{"compound": "trigonal KCsTeO3", "space_group": "P-3m1, no. 164", "method": "hybrid DFT (HSE06)", "calculated least direct gap [eV]": 4.84}